First-principles data

Formula, Symmetry, Theory, Volume [Å³ per atom]
LiIn2BiSe2, "I-4m2, #119", PET-MAD-S 1.6 (machine-learned potential), 30